DFT results

Within DFT-PBEsol, Zr4AuHgC2 (space group No. 187) is found to have a density of states within about 0.2 eV of the Fermi level of 0.618 states/eV per atom.